| Crystal | Space group | Functional | Average of the 9 shortest interatomic distances from the Mg site [Å] |
|---|---|---|---|
| MgAs2 | P21/m | PBEsol | 2.909 |